Computed values

GGA-PBEsol predicts that NaCl has a directional harmonic mean hole mass ⟨1/m_h*⟩⁻¹ of 1.252 mₑ.
LDA gives Ga₂S₃ [#167] a directional harmonic mean hole mass ⟨1/m_h*⟩⁻¹ of 0.535 mₑ.
WC gives NaLi2Bi [Fm-3m] a directional harmonic mean hole mass ⟨1/m_h*⟩⁻¹ of 0.114 mₑ.
r²SCAN gives CdTe (+1.5% uniaxial strain along [001]) a directional harmonic mean hole mass ⟨1/m_h*⟩⁻¹ of 0.204 mₑ, a strain energy of 0.603 meV atom⁻¹ and a uniaxial stress σ (positive in tension) of 0.374 GPa. In experiments on unstrained CdTe (F-43m), the hole mass is 0.63 m_e.